Calculated properties

r²SCAN+rVV10 gives the band of the O-H stretch of weakly hydrogen-bonded OH bonded to Si (3 modes per cell) at the reacting site after the step O-SiMe3* + Al2Me6 → O-Al2Me5* + SiMe4 (earlier: SiMe3(NMe2) binds at O-H and loses NMe2 as HNMe2) on OH-terminated α-cristobalite SiO₂(101) with 4.9 single Si-OH groups per nm² (1.6 nm² supercell) (remark: such values missed their lab check in r2SCAN+rVV10; the product may have lower forms; rough for a hydrogen-bonded group) a 0→1 transition wavenumber (Morse oscillator estimate) of 3522 cm-1.
HSE06 on r²SCAN geometries predicts that interstitial Co in amorphous La₂O₃ (defect charge +3, E_F at mid-gap, mean over cells (lowest-energy site in each)) (remark: not checked against measurements; a learned potential made the glass; charge or spin leaves the guest in some cells; the glass settled further in some cells) has a solution energy relative to a free Co atom of -2.63 eV.
PBEsol on HSE06 geometries gives a barium-for-hafnium substitution next to a tin-for-hafnium substitution (Ba_Hf–Sn_Hf) in monoclinic HfO₂ (charge -1, spin 1/2, about C1 symmetry, nucleus: O with 1 Sn at 1.99 Å, 1 O at 2.04 Å, 2 Hf at 2.08 to 2.85 Å and 1 Ba at 2.48 Å, 2.04 Å from the atom with the most spin) an isotropic ¹⁷O hyperfine constant A_iso of -51.3 MHz, a uniaxial hyperfine constant b of the oxygen-17 nucleus (A∥ = a + 2b) of -65.5 MHz, an oxygen-17 quadrupole coupling constant (QCC) of 5.44 MHz and a local spin population from Voronoi analysis of 0.404 electrons.
LAK with a full core hole on r²SCAN geometries predicts that an O atom (of a hydroxyl; neighbours Ga at 1.88 Å (which has 5 O), Zn at 2.12 Å (4 O); H at 0.970 Å; 0.97 Å from the defect) at interstitial H (charge +1; as a hydroxyl; nearest metals Ga at 2.4 Å, Zn at 2.7 Å, Ga at 2.8 Å, Zn at 2.8 Å and Ga at 3.4 Å) in amorphous Ga-Zn oxide (Ga:Zn = 1:1) (1 eV broadening, energy scale calibrated to ZnO's measured peak) (remark: such values missed their lab check; a learned potential made the glass) has an O K-edge onset energy (σ = 0.25 Mb) of 533.65 eV, an O K-edge XAS intensity-weighted average energy (IWAE, 528–548 eV) of 539.14 eV, a photon energy of the 1st of 2 absorption maxima at the oxygen K edge of 536.0 eV and a photon energy of O K-edge absorption peak 2 of 2 of 540.5 eV.
r²SCAN on HSE06 geometries gives Ta on Zr's site next to interstitial H in monoclinic ZrO2 in P21/c (charge -1, spin 1/2, about C1 symmetry, nucleus: O with 3 Zr at 2.09 to 2.25 Å, 1 H at 2.17 Å and 1 Ta at 2.17 Å, 2.17 Å from the atom with the most spin) an oxygen-17 quadrupole coupling constant (QCC) of -1.43 MHz and a local spin population from Voronoi analysis of 0.030 electrons.
r2SCAN meta-GGA gives an O atom (bonded to 3 In and 1 Zn; 3.01 Å from the defect) at an O vacancy holding two H (charge +2; as one H on metal and a hydroxyl; the missing O was bonded to 3 In; nearest metals In at 1.9 Å, In at 2.3 Å, In at 2.7 Å, Zn at 3.3 Å and Zn at 3.4 Å) in amorphous oxide of In and Zn in the atomic ratio 1:1 (remark: not checked against measurements; a learned potential made the glass; includes a lasting rearrangement of the glass; without the cell's charged background, about 0.2 eV higher per unit of positive charge; with the core hole its sign may differ) an O 1s binding energy shift without final-state effects, relative to the O average in the defect-free film of 0.11 eV and an initial-state contribution to the O 1s binding energy shift, referenced to the same atom with no defect present of -0.18 eV.
HISS predicts that an osmium-for-titanium substitution (Os_Ti) in tetragonal SrTiO₃ in I4/mcm, tetragonal (N↑ − N↓ equivalent to 3 μB at q = +1 and 2 μB at q = 0) (remark: depends on the cell's size; may include a distortion of the host itself; this method missed its lab check) has a (0/+) donor level above the valence band of 3.02 eV and a donor ionization energy (0/+) of 1.04 eV.
r²SCAN+rVV10//rev-vdW-DF2 gives the elementary step OCCH₂CC(O)O* + * → CCH₂CC(O)O* + O* on Ir(100) (remark: the same calculation in rev-vdW-DF2 missed its lab check) a transition-state energy relative to the adsorbed reactant of 1.02 eV.
r2SCAN meta-GGA gives Ga on Si's site next to P on C's site in 4H-SiC in P63mc (4H polytype, charge 0, Cs symmetry) an average P–Si bond length over 3 bonds to the defect P of 2.123 angstrom and a net μ_spin of 0 μB.
r²SCAN+rVV10 gives layered hexagonal (held flat) AlN with Ca on 8.33% of the cation sites and Hf on 8.33% of the cation sites (clamped to the wurtzite phase's (0001) plane at -1% biaxial strain, one quasi-random Al40Ca4Hf4N48 cell) an effective coordination number (ECN) of Al of 3.3, an average bond distance of Al to its bonded neighbors of 1.814 angstrom, an effective coordination number (ECN) of Ca of 4.4, an average bond distance of Ca to its bonded neighbors of 2.154 angstrom, an effective coordination number (ECN) of Hf of 4.2 and an average bond distance of Hf to its bonded neighbors of 2.021 angstrom.
optB88-vdW//rev-vdW-DF2 predicts that the reaction N2H4* → 2 NH2* on Ru(0001) precovered with 2.9 PF3 per nm² (1.02 nm² cell) (remark: the same calculation in rev-vdW-DF2 missed its lab check on clean surfaces' barriers; any barrier to entering the layer is left out) has an E_TS relative to the gas-phase reactant of -1.62 eV.
r²SCAN molecular dynamics predicts that one impact of a neutral 25 eV Ar atom on H/Si(111) at 1 ML on top Si sites with 7.8 H atoms per nm² swapped for F (incident at 0° to the surface normal, trajectory 1.72 Å from F (height 1.6 Å above the top) and 1.72 Å from a top-level Si, 0 K slab, depth zero at the host's highest atom and increasing inward) (remark: one trajectory, not a mean) has an E_kin,slab(t = 295.6 fs) of 5.69 eV and an E_kin,slab(t = 379.6 fs) of 5.68 eV.
r2SCAN meta-GGA predicts that a Ga dangling bond (backed by two As and one O) with Si in place of the Ga near the interface of Al2O3 on Ga-terminated GaAs(001) (depth 0.7 Å in GaAs from interface 1, upper cation-terminated GaAs(001)/Al₂O₃ interface) (remark: one site in one model; shallow levels aren't counted) has a charge state with minimum formation energy at the GaAs VBM of 1 e and a thermodynamically stable charge state at E_F = E_CBM in GaAs of 0.00 e.
HSE06 on r²SCAN geometries gives a Ga atom (bonded to 5 O; 3.38 Å from the defect) at an O vacancy holding one H (charge -1; as H on metal; the missing O was bonded to 3 Ga; nearest metals Ga at 1.4 Å, Ga at 1.5 Å, Ga at 2.6 Å, Ga at 2.8 Å and Ga at 3.4 Å) in amorphous Ga2O3 (remark: such values missed their lab check; a learned potential made the glass; the structure isn't a minimum in HSE06; metals trap two of the electrons) a ⁷¹Ga quadrupolar coupling constant C_Q of -11.3 MHz.
r²SCAN ΔSCF gives a Ga atom (with a share of the trapped electrons; neighbours O at 1.88, 1.88 and 2.07 Å; nearest metal In at 2.72 Å; 1.45 Å from the defect) at an O vacancy (charge 0; the missing O was bonded to 2 In and 1 Ga; nearest metals Ga at 1.5 Å, In at 2.4 Å, In at 2.5 Å, Zn at 2.9 Å and Ga at 2.9 Å) in amorphous indium gallium zinc oxide with an atomic ratio of In:Ga:Zn = 2:3:1 (remark: not checked against measurements; a learned potential made the glass) a gallium 2p core-level binding energy minus its mean value in the film without defects of -0.61 eV.
HSE06 on r²SCAN geometries gives an O atom (bonded to 4 In at 2.14 to 2.25 Å) in amorphous In-Zn oxide (In:Zn = 2:1) (defect-free, quenched sample 5) (remark: such values missed their lab check; a learned potential made the glass) a C_Q (e²qQ/h) of ¹⁷O of -2.42 MHz.